First-principles data

[HSE06] alpha-Al2O3 (space group #167), Ga_Al-N_O complex (remark: Ga_Al–N_O(+4) may not be converged; shallow levels aren't counted): upper limit of the stable charge-state range = 4 e